Computed values

r²SCAN predicts that CaHf₂N₃ (#71) has a Ca 3d PDOS at E_F (states/eV/Ca atom) of 0.46, a Hf 5d PDOS at E_F (states/eV/Hf atom) of 0.59 and a N 2p PDOS at E_F (states/eV/N atom) of 0.052.

r²SCAN predicts that PdAu₂Sn₆ (#12) has a Pd 4d PDOS at E_F (states/eV/Pd atom) of 0.23, an Au 5d PDOS at E_F (states/eV/Au atom) of 0.077, a Sn 5s PDOS at E_F (states/eV/Sn atom) of 0.079 and a Sn 5p PDOS at E_F (states/eV/Sn atom) of 0.33.

r²SCAN predicts that Ti6TaIr5 (Immm) has a Ti 3d PDOS at E_F (states/eV/Ti atom) of 0.50, a Ta 5d PDOS at E_F (states/eV/Ta atom) of 0.32 and an Ir 5d PDOS at E_F (states/eV/Ir atom) of 0.27.

r²SCAN gives HfCo2SiB (I4mm) a Hf 5d PDOS at E_F (states/eV/Hf atom) of 0.61, a Co 3d PDOS at E_F (states/eV/Co atom) of 0.63, a Si 3p PDOS at E_F (states/eV/Si atom) of 0.19 and a B 2p PDOS at E_F (states/eV/B atom) of 0.10.

r²SCAN predicts that Sc₂Zn₇ (#63) has a Sc 3d PDOS at E_F (states/eV/Sc atom) of 0.83 and a Zn 3d PDOS at E_F (states/eV/Zn atom) of 0.008.

r²SCAN predicts that Sc₈PSe₃S₄ (#166) has a Sc 3d PDOS at E_F (states/eV/Sc atom) of 0.84, a P 3p PDOS at E_F (states/eV/P atom) of 0.053, a Se 4p PDOS at E_F (states/eV/Se atom) of 0.075 and a S 3p PDOS at E_F (states/eV/S atom) of 0.047.

r²SCAN gives Sr₃Ir₂Ga₂ (#57) a Sr 4d PDOS at E_F (states/eV/Sr atom) of 0.23, an Ir 5d PDOS at E_F (states/eV/Ir atom) of 0.31, a Ga 4s PDOS at E_F (states/eV/Ga atom) of 0.024 and a Ga 4p PDOS at E_F (states/eV/Ga atom) of 0.49.

r²SCAN gives Y₈As₃Se₅ (#166) an Y 4d PDOS at E_F (states/eV/Y atom) of 0.51, an As 4s PDOS at E_F (states/eV/As atom) of 0.004, an As 4p PDOS at E_F (states/eV/As atom) of 0.054 and a Se 4p PDOS at E_F (states/eV/Se atom) of 0.060.

r²SCAN gives Zr₆In₅Sn (#71) a Zr 4d PDOS at E_F (states/eV/Zr atom) of 0.78, an In 5s PDOS at E_F (states/eV/In atom) of 0.031, an In 5p PDOS at E_F (states/eV/In atom) of 0.15, a Sn 5s PDOS at E_F (states/eV/Sn atom) of 0.026 and a Sn 5p PDOS at E_F (states/eV/Sn atom) of 0.13.

r²SCAN gives Fe₉Rh₇ (#221) a Fe 3d PDOS at E_F (states/eV/Fe atom) of 0.81 and a Rh 4d PDOS at E_F (states/eV/Rh atom) of 0.22.

r²SCAN predicts that WPd₂Pt₃ (#65) has a W 5d PDOS at E_F (states/eV/W atom) of 1.00, a Pd 4d PDOS at E_F (states/eV/Pd atom) of 0.42 and a Pt 5d PDOS at E_F (states/eV/Pt atom) of 0.41.

r²SCAN gives Ba₂Pd₄ZnSb₃ (#115) a Ba 5d PDOS at E_F (states/eV/Ba atom) of 0.51, a Pd 4d PDOS at E_F (states/eV/Pd atom) of 0.33, a Zn 3d PDOS at E_F (states/eV/Zn atom) of 0.005, a Sb 5s PDOS at E_F (states/eV/Sb atom) of 0.030 and a Sb 5p PDOS at E_F (states/eV/Sb atom) of 0.60.

r²SCAN gives MnNi₃ (#65) a Mn 3d PDOS at E_F (states/eV/Mn atom) of 0.24 and a Ni 3d PDOS at E_F (states/eV/Ni atom) of 0.70.

r²SCAN predicts that CaHfAu2 (P4/mmm) has a Ca 3d PDOS at E_F (states/eV/Ca atom) of 0.50, a Hf 5d PDOS at E_F (states/eV/Hf atom) of 0.87 and an Au 5d PDOS at E_F (states/eV/Au atom) of 0.093.

r²SCAN gives SrAu3Ge3 (P21/m) a Sr 4d PDOS at E_F (states/eV/Sr atom) of 0.24, an Au 5d PDOS at E_F (states/eV/Au atom) of 0.086, a Ge 4s PDOS at E_F (states/eV/Ge atom) of 0.042 and a Ge 4p PDOS at E_F (states/eV/Ge atom) of 0.41.

r²SCAN gives Nb₆MoRh (#139) a Nb 4d PDOS at E_F (states/eV/Nb atom) of 0.54, a Mo 4d PDOS at E_F (states/eV/Mo atom) of 0.56 and a Rh 4d PDOS at E_F (states/eV/Rh atom) of 0.45.

r²SCAN gives CoPTe (#31) a Co 3d PDOS at E_F (states/eV/Co atom) of 0.16, a P 3p PDOS at E_F (states/eV/P atom) of 0.046, a Te 5s PDOS at E_F (states/eV/Te atom) of 0.013 and a Te 5p PDOS at E_F (states/eV/Te atom) of 0.056.

r²SCAN+rVV10 gives La₂SnBi₆ (#12) a La 5d PDOS at E_F (states/eV/La atom) of 0.46, a La 4f PDOS at E_F (states/eV/La atom) of 0.14, a Sn 5s PDOS at E_F (states/eV/Sn atom) of 0.057, a Sn 5p PDOS at E_F (states/eV/Sn atom) of 0.41, a Bi 6s PDOS at E_F (states/eV/Bi atom) of 0.024 and a Bi 6p PDOS at E_F (states/eV/Bi atom) of 0.39.

r²SCAN gives TiMnB₃ (#63) a Ti 3d PDOS at E_F (states/eV/Ti atom) of 0.35, a Mn 3d PDOS at E_F (states/eV/Mn atom) of 0.53 and a B 2p PDOS at E_F (states/eV/B atom) of 0.057.

r²SCAN predicts that SrIrSi (Cmce) has a Sr 4d PDOS at E_F (states/eV/Sr atom) of 0.21, an Ir 5d PDOS at E_F (states/eV/Ir atom) of 0.23 and a Si 3p PDOS at E_F (states/eV/Si atom) of 0.26.

r²SCAN gives BaMgZn₂Si₂ (#164) a Ba 5d PDOS at E_F (states/eV/Ba atom) of 0.25, a Zn 3d PDOS at E_F (states/eV/Zn atom) of 0.010 and a Si 3p PDOS at E_F (states/eV/Si atom) of 0.24.

r²SCAN gives In3Ga9Al2 (Immm) an In 5s PDOS at E_F (states/eV/In atom) of 0.12, an In 5p PDOS at E_F (states/eV/In atom) of 0.22, a Ga 4s PDOS at E_F (states/eV/Ga atom) of 0.088, a Ga 4p PDOS at E_F (states/eV/Ga atom) of 0.24 and an Al 3p PDOS at E_F (states/eV/Al atom) of 0.19.

r²SCAN predicts that Zr₂V₂C₃ (#12) has a Zr 4d PDOS at E_F (states/eV/Zr atom) of 0.42, a V 3d PDOS at E_F (states/eV/V atom) of 0.93 and a C 2p PDOS at E_F (states/eV/C atom) of 0.10.

r²SCAN predicts that SrCa₃Pt (#65) has a Sr 4d PDOS at E_F (states/eV/Sr atom) of 0.81, a Ca 3d PDOS at E_F (states/eV/Ca atom) of 0.43 and a Pt 5d PDOS at E_F (states/eV/Pt atom) of 0.096.

r²SCAN predicts that TiBi₂ (#70) has a Ti 3d PDOS at E_F (states/eV/Ti atom) of 0.64, a Bi 6s PDOS at E_F (states/eV/Bi atom) of 0.019 and a Bi 6p PDOS at E_F (states/eV/Bi atom) of 0.23.

r²SCAN gives Zn₂Al₅ (#15) a Zn 3d PDOS at E_F (states/eV/Zn atom) of 0.015 and an Al 3p PDOS at E_F (states/eV/Al atom) of 0.28.

r²SCAN predicts that V₃Cr₃Ga₂ (#155) has a V 3d PDOS at E_F (states/eV/V atom) of 0.48, a Cr 3d PDOS at E_F (states/eV/Cr atom) of 0.45, a Ga 4s PDOS at E_F (states/eV/Ga atom) of 0.027 and a Ga 4p PDOS at E_F (states/eV/Ga atom) of 0.20.

r²SCAN gives Zr₂Ti₄Zn₃C₃ (#15) a Zr 4d PDOS at E_F (states/eV/Zr atom) of 0.61, a Ti 3d PDOS at E_F (states/eV/Ti atom) of 0.76, a Zn 3d PDOS at E_F (states/eV/Zn atom) of 0.016 and a C 2p PDOS at E_F (states/eV/C atom) of 0.11.

r²SCAN gives Mg₂NiRuAs₂ (#72) a Ni 3d PDOS at E_F (states/eV/Ni atom) of 0.66, a Ru 4d PDOS at E_F (states/eV/Ru atom) of 1.04, an As 4s PDOS at E_F (states/eV/As atom) of 0.030 and an As 4p PDOS at E_F (states/eV/As atom) of 0.43.

r²SCAN gives Au₈Ga (#71) an Au 5d PDOS at E_F (states/eV/Au atom) of 0.098, a Ga 4s PDOS at E_F (states/eV/Ga atom) of 0.15 and a Ga 4p PDOS at E_F (states/eV/Ga atom) of 0.48.

r²SCAN+U gives Fe₂In₂O₇ (#227) a Fe 3d PDOS at E_F (states/eV/Fe atom) of 0.18, an In 5s PDOS at E_F (states/eV/In atom) of 0.00, an In 5p PDOS at E_F (states/eV/In atom) of 0.007 and an O 2p PDOS at E_F (states/eV/O atom) of 0.18.

r²SCAN gives Mg2AgAu4Zn (P4/mmm) an Ag 4d PDOS at E_F (states/eV/Ag atom) of 0.039, an Au 5d PDOS at E_F (states/eV/Au atom) of 0.052 and a Zn 3d PDOS at E_F (states/eV/Zn atom) of 0.005.